Simulation summary

Calculations on the gas-phase protolysis Ru(Me-amd)2(CO)2 + H2O2 → Ru(Me-amd)(OOH)(CO)2 + HMe-amd (HMe-amd: N,N'-dimethylacetamidine, Me-amd: N,N'-dimethylacetamidinate) with PW6B95-D3(BJ)//ωB97X-D3(BJ) (remark: the same calculation in ωB97M-V missed its lab check on activation energies; the saddle lies below the separated products) yield a ΔH‡ (298 K, singlet path, vs. separated reactants) of 26.0 kJ/mol.
Calculations on AlSb (F-43m) with C replacing 3.12% of the Sb atoms (5.4×10²⁰ cm⁻³) (periodic impurity array (q = 0), undoped r2SCAN+rVV10 latt. params., w/o SOC) with HSE06 on r²SCAN geometries (remark: not checked against measurements) yield an Ω_cell × rms hole–dopant matrix element M_kk′ for k and k′ 0.51 Å⁻¹ apart at 0.21 eV from the band edge of 110 eV Å³.
With RPBE//r²SCAN+rVV10, we obtain for the reaction OH* + H* → O* + H2(g) (elimination from an adsorbed fragment; the group's H leaves with the other site's H, and its O atom bonds to that site) at two neighbouring top atoms (Al-OH and Al-H) on H-terminated AlN(0001) apart from the reaction site (θ_H = 0.75 ML, cell area 1.00 nm²) (remark: not checked against measurements; the surface rearranged as it relaxed) an energy cost of desorbing the gaseous product from the surface of -0.08 eV.
With ωB97M-V/C-PCM//B3LYP-D4, we obtain for HF2⁻-induced splitting of AlCl2(H2O)-OAl(OH)2(H2O) (Al2O3 model cluster) at its Al–O bond under aqueous conditions (pathway with the entering group first bound to the metal, at 1 M etchant with 3 more explicit waters) (remark: this method missed its lab check; the change with temperature is unreliable; the metal has fewer neighbors than in many solids, so may react far more easily than its film; the metal may hold too few waters; ωB97M-V's barriers on metals are below measured ones; forms with a further bridge, which can be much lower, were left out) a per-bond log10 TST rate (rate in s⁻¹) for 1 M etchant at T = 80 °C of 6.6.
With PW6B95-D3(BJ)//ωB97X-D3(BJ), we obtain for the silyl-transfer reaction ReCl5 + Si2H6 → Re(SiH3)Cl4 + SiH3Cl in the gas phase (remark: not checked against measurements; strong spin-orbit coupling is left out) an enthalpy of reaction at 298 K of -60.1 kJ/mol.
Calculations on an ordered monolayer of the phosphonic acid C6H7O3P (R-PO(OH)2 → RPO3H* + H*, R = phenyl, H* on a surface anion) on pristine (0001) surface of hexagonal La2O3 (4.99 × 10¹⁴ molecules/cm², 2 per cell) with rev-vdW-DF2 (remark: not checked against measurements; protons moved, so the layer isn't quite the equation's product; includes a rearrangement of the surface) yield a ΔE_rxn per molecule (vs uncoated surface + gas, negative if favourable) of -2.84 eV and an energy change per unit area on reaction of the gas with the uncoated surface (negative if energy is released) of -14.2 eV/nm².
Calculations on a Si atom (bonded to 3 N at 1.73 to 1.78 Å and 1 Si at 2.44 Å; 1.4 Å from the defect's centre; 4.8 Å into the amorphous Si3N4 from the interface at the N face (000-1) of Al0.25Ga0.75N) at an N vacancy (charge +1; 5.3 Å into the amorphous Si3N4 from the interface at the N face (000-1) of Al0.25Ga0.75N) in a stack of Si3N4 on polar-face Al0.25Ga0.75N with r²SCAN ΔSCF on HSE06 geometries (remark: atoms' shifts narrowly missed their lab check; one small model of the interface; includes a wider rearrangement of the stack; the frozen core made Si's shifts 12% too large in test molecules) yield a Si 2p BE shift (reference: mean peak position inside the amorphous Si3N4, defect absent) of -0.67 eV.
Calculations on a substitutional F impurity at the C site adjacent to a substitutional vanadium impurity at the Si site in 4H-SiC (4H polytype, charge +1, spin 3/2, on the hexagonal site of C and the quasi-cubic site of Si, about C1 symmetry, nucleus: F with 2 Si at 1.91 Å and 1 V at 2.05 Å, part of the defect, 2.05 Å from the atom with the most spin) with PBEsol on HSE06 geometries (remark: this charge is never the stable one; a state with opposed spins is lower; the ground state is unsure; in a test radical the isotropic part was over 25% off the all-electron value) yield a Fermi contact hyperfine constant for ¹⁹F of 314 MHz and a ¹⁹F dipolar hyperfine coupling T (A∥ = A_iso + 2T) of 25.5 MHz.
Calculations on a Si atom (in C4H13N2Si; bonded to H and 2 N, and to N of the surface) of reacted SiH(NMe2)3 (split into C4H13N2Si (on Ga and N) and C2H6N (on Ga)) on GaN(10-10) (clean surface) (adsorption density 1.01 nm⁻²) with r²SCAN on r²SCAN+rVV10 geometries (remark: other products may be lower) yield a Bader charge on Si in the ground state of 2.92 e, an atoms-in-molecules (AIM) charge on Si with the core vacancy present and its charge counted of 2.58 e and a gain in QTAIM electron population of the adsorbate due to the core hole (exaggerates the charge transfer) of 0.42.
Calculations on a substitutional Au impurity at the Hf site in ordered Hf0.5Zr0.5O2 (Pc, monoclinic) (polar orthorhombic phase, Hf and Zr in alternate (001) planes, charge -2, spin 1/2, about C1 symmetry, nucleus: O with 1 Hf at 2.14 Å, 2 Zr at 2.15 to 2.23 Å and 1 Au at 2.24 Å, 2.24 Å from the atom with the most spin) with DD-PBE0 on HSE06 geometries yield an isotropic hyperfine parameter a for ¹⁷O of -52.8 MHz, an A_dip(¹⁷O) (A∥ = A_iso + 2A_dip) of -15.0 MHz, a ¹⁷O quadrupole coupling constant of -1.93 MHz and a Voronoi spin population of the atom of 0.090 electrons.
With GGA-PBEsol, we obtain for Nb self-diffusion along the Σ5 (210)[001] symmetric tilt grain boundary in bcc Nb (remark: the same calculation in r2SCAN missed its lab check) an Arrhenius activation energy for diffusion along [001], including any point-defect formation term of 0.80 eV.
With DD-PBE0 on HSE06 geometries, we obtain for a substitutional Mg impurity at the Hf site adjacent to a substitutional W impurity at the Hf site in monoclinic HfO2 (P21/c, monoclinic) (charge -1, spin 1/2, about C1 symmetry, nucleus: Mg with 7 O at 2.04 to 2.46 Å, part of the defect, 3.19 Å from the atom with the most spin) a ²⁵Mg nuclear quadrupole coupling constant of 5.63 MHz and a Voronoi spin population of the atom of 0.002 electrons.
With transition-state theory on RPBE//r²SCAN+rVV10, we obtain for the reaction PHC(CH3)3* → PC(CH3)3* + H* (decomposition of an adsorbed fragment; the group's H moves to a surface Ge atom that is three or more bonds from its site, and its P atom bonds to a surface Ge atom that is two bonds from its site) at the two atoms of one dimer (Ge-PHC(CH3)3 and Ge-H) on otherwise clean Ge(001)-(2×1) surface (cell cross-section 2.56 nm² parallel to the surface) (remark: r2SCAN+rVV10 missed its lab check on barriers) a base-10 logarithm of the barrier-crossing rate constant in s⁻¹ at 300 °C of 3.4, a base-10 logarithm of the barrier-crossing rate constant in s⁻¹ at 400 °C of 4.8 and a base-10 logarithm of the barrier-crossing rate constant in s⁻¹ at 500 °C of 5.9.
With RPBE//rev-vdW-DF2, we obtain for NiCl2* → NiCl* + Cl* on the Ni-terminated δ-Ni2Si(100) surface (b < a < c setting) with 13.4 Si/nm² preadsorbed (1.05 nm² of surface per periodic cell) (remark: the surface itself rearranges; the saddle is mainly another motion than the bond's breaking) an activation barrier for the back reaction starting from separately adsorbed products of 1.02 eV.
With TASK on r²SCAN geometries, we obtain for rutile-phase GeO2 (space group P42/mnm) with 4.17% of the Ge atoms replaced by Ta (1.5×10²¹ cm⁻³) (without spin-orbit coupling, periodic arrangement of neutral dopant atoms, undoped bulk r2SCAN cell dimensions) (remark: not checked against measurements) an average energy of the spin-majority Ta d-derived level within the conduction band, referenced to the valence-band maximum of 5.41 eV, a low-energy edge of the majority-spin tantalum d level in the conduction band, referenced to the valence band top of 5.05 eV, a majority-spin Ta d band top in the conduction band, referenced to the valence band maximum of 5.61 eV, a filling fraction of the majority-spin Ta d state in the conduction band of 0.0 % and a localization on Ta of the majority-spin Ta d level in the CB of 68 %.
Calculations on TiO2 (I41/amd) (anatase structure, in shear on (011) along [100], other stresses relaxed) with GGA-PBEsol yield a Cauchy shear stress τ under 14% shear deformation of 7.24 GPa and a Cauchy shear stress τ under 17.5% shear deformation of 5.22 GPa.
Calculations on polar Pca2₁ Hf0.5Zr0.5O2 containing Zn on 3.12% of cation sites together with compensating O-site vacancies on 1.56% of O sites (film orientation (001), biaxial strain -2%, one Zr16Hf15ZnO63 SQS, switching path: uniform, polar ↔ spacer layer swap) with r²SCAN (remark: the same calculation in r2SCAN+rVV10 missed its lab check; real films switch at far lower fields) yield a forward-switching intrinsic E_c, from the steepest gradient of the energy–polarization path of 12.6 MV/cm and an intrinsic switching field from the maximum slope of the energy path, backward of 10.5 MV/cm.
With RPBE//rev-vdW-DF2, we obtain for the reaction Zr(CH3)2Cp2(g) + 2 SiH3CH3(g) → ZrSi2(s) + CpH(g) + 9/2 C2H4(g) + 2 H2(g) (remark: this method missed its lab check, putting depositions too far uphill) an electronic contribution to the reaction energy of 2.27 eV, a free energy of reaction, ΔG_r, at 200 °C and a partial pressure of 1 bar for each gas of -0.70 eV, a free energy of reaction, ΔG_r, at 300 °C and a partial pressure of 1 bar for each gas of -1.30 eV and a free energy of reaction, ΔG_r, at 400 °C and a partial pressure of 1 bar for each gas of -1.89 eV.
Calculations on the reaction Si-O + H2S → Si-SH + H-O of one molecule with one Si-O bond in La2Si2O7 with an amorphous structure (product structure from scission of a representative 1.66 Å bond in a 118° Si–O–Si bridge, target Si originally bound to 4 O, departing O to 2 Si) with r²SCAN+rVV10 (remark: a learned potential made the glass; other bonds change too) yield a partial charge of the attacked silicon from Bader analysis of 3.09 e, a partial charge (Bader) on the leaving O of -1.47 e, a Bader charge of the molecule-derived S of -0.67 e and a Bader charge on the transferred H atom of 0.62 e.
Calculations on an O atom (bonded to 1 In and 3 Zn; 3.64 Å from the defect) at an O vacancy (charge +2; the missing O was bonded to 4 Zn; nearest metals Zn at 2.1 Å, Zn at 2.4 Å, Zn at 2.5 Å, Zn at 3.1 Å and Zn at 3.2 Å) in amorphous InZnO_x (In/Zn = 1/5) with LAK on r²SCAN geometries (remark: such values missed their lab check; a learned potential made the glass; includes a lasting rearrangement of the glass) yield a ¹⁷O quadrupolar coupling constant C_Q of -2.29 MHz.
With PBEsol on r²SCAN geometries, we obtain for Ta migration by the vacancy mechanism in RuAl (Pm-3m) (starting from Ta on Ru's site and a vacancy of Ru, whose lowest pair has Ta moved to Al's site) (remark: not checked against measurements; the host rearranges differently round the pair and the lone vacancy) an impurity–vacancy binding energy (positive if attractive) of 0.73 eV.
With ωB97M-V/C-PCM//B3LYP-D4, we obtain for the aqueous cleavage of the Si-Ge bond of Si(OH)-Ge at a corner of a ten-atom cage cut from silicon and capped with H, as on a (111) face, with Si elsewhere (a cluster model of SiGe) by water (3 additional explicit water molecules, pure water, direct pathway without an adduct) (remark: this method missed its lab check; ωB97M-V's barriers for Ge and SiGe are far above those from measured etch rates) a ΔG‡(25 °C, largest rise from reactants or any earlier minimum) of 82.6 kJ/mol and a lg(k/s⁻¹) per bond from Eyring theory in pure H2O at 25 °C of -1.7.
With DD-PBE0 on HSE06 geometries, we obtain for Ta at an interstitial site in zinc-blende GaAs (charge +1, spin 1, about C3v symmetry, nucleus: Ga with 4 As at 2.44 to 2.48 Å, 4.75 Å from the atom with the most spin, mean of 3 alike) (remark: the isotropic part lacks core polarization) an A_iso(⁶⁹Ga) of 8.13 MHz and a Ga-69 dipolar hyperfine constant A_dip (A∥ = A_iso + 2A_dip) of 0.34 MHz.
Calculations on Si(OH)2F–OSi(OH)3 + H2O (aqueous Si–O cleavage, SiO2 cluster model) (associative mechanism, in pure water, 4 extra water molecules treated explicitly) with ωB97M-V/C-PCM//B3LYP-D4 (remark: this method missed its lab check) yield a ΔG‡(25 °C, largest rise from reactants or any earlier minimum) of 56.9 kJ/mol and a lg(k/s⁻¹) per bond from Eyring theory in pure H2O at 25 °C of 2.8.
Calculations on a substitutional As impurity at the Ga site in β-Ga2O3 (C2/m, monoclinic) (charge +1, spin 1/2, on the Ga site with 4 O at a mean 1.84 Å, about Cs symmetry, nucleus: As with 4 O at 1.77 to 1.92 Å, part of the defect and with the most spin) with DD-PBE0 on HSE06 geometries (remark: this charge is never the stable one) yield a ⁷⁵As nuclear quadrupole coupling constant of -46.3 MHz and a Voronoi spin population of the atom of 0.323 electrons.
With r²SCAN on HSE06 geometries, we obtain for a substitutional Ga impurity at the In site adjacent to a substitutional Zn impurity at the In site in bixbyite In2O3 (Ia-3, cubic) (charge 0, spin 1/2, on the In site with 6 O at a mean 2.18 Å and the In site with 6 O at a mean 2.19 Å, about C1 symmetry, nucleus: Zn with 5 O at 2.00 to 2.30 Å, part of the defect, 2.66 Å from the atom with the most spin) (remark: a lower, rearranged state exists; the isotropic part lacks core polarization) an a_iso(⁶⁷Zn) of -18.6 MHz and a ⁶⁷Zn anisotropic hyperfine constant b (A∥ = a + 2b) of 2.09 MHz.
With one-shot HSE06 on r²SCAN+rVV10 orbitals and geometries, we obtain for an unsupported (111) nanosheet comprising 6 cationic layers of orthorhombic Pca21-Hf0.5Zr0.5O2 (polar axis c, Hf and Zr in alternate planes, with 1 × (OH⁻ added on the positive face and H⁺ added on the negative face), doped with 2 La for Hf and 1 O vacancy per 45 Å² cell, dopants in the outermost cation layer at the polarization's positive face) (remark: not checked against measurements) a La doping energy ΔE with uptake of La2O3 (hexagonal) and release of HfO2 (monoclinic) of -1.112 eV per La.
Calculations on one Kr atom in amorphous GeSe2 (at one cell's lowest site, centred 3.57 Å from the nearest atom of the undisturbed glass, closest contact Kr to Se 3.72 Å) with r²SCAN+rVV10 (remark: not checked against measurements; a learned potential made the glass) yield a solution energy E_sol (gas-phase reference, negative = bound) of -0.25 eV and a ZPE correction to the solution energy of 0.01 eV.
Calculations on RuH2(PF3)4 + O2 + H2 thermal ALD of Ru on an Ru(0001) substrate, reactants dosed in the order listed (doses: 10 Pa for 2 s then 100 Pa for 10 s then 100 Pa for 10 s, with 5 s purges) with a mean-field microkinetic model on r²SCAN+rVV10//rev-vdW-DF2 (worse than guessing on published processes) (remark: this model missed its lab check; unlimited, CVD-like growth from an endless supply of gas, with solid Ru2P favoured) yield a net Ru growth per cycle at 300 °C of 0.43 atoms/nm².
Calculations on the etch step (*N)2HfF2 + HF(g) → (*N)HfF3 + *NH (HF breaking the Hf-N back bond; once the site has reacted with 1 HF; Hf in place of the reacting Si atom; the site also has a dative bond to *NH; the site also has a dative bond to *NH2) on β-Si3N4(0001) with NH2 and NH coverages of 6.0 and 6.0 nm⁻² (computational cell spanning 1.50 nm² in the surface plane) with rev-vdW-DF2//r²SCAN+rVV10 (remark: not checked against measurements) yield an energy change on adsorption of the intact reactant (negative if bound) of -0.79 eV.
With GGA-PBEsol, we obtain for Nb_6 on clean MgO(100) (most stable structure located, not reacted with the substrate) (remark: the same calculation in r2SCAN+rVV10 missed its lab check; the program warned about an electronic state) a mean adsorption energy per atom relative to free atoms (positive = exothermic) of 5.33 eV.
With LAK on r²SCAN geometries, we obtain for InSb (F-43m) with S replacing 3.12% of the Sb atoms (4.5×10²⁰ cm⁻³) (periodic impurity array (q = 0), undoped r2SCAN+rVV10 latt. params., w/o SOC) (remark: not checked against measurements) a number of conduction-band electrons per donor of 1.